compound; symmetry; method; result
GdMo₂O₆Sr; P2₁, no. 4; r²SCAN+U; formation energy per atom -2.8 eV/atom
Co₂VZn; Fm-3m, no. 225; PBE; average volume per atom 12 A^3/atom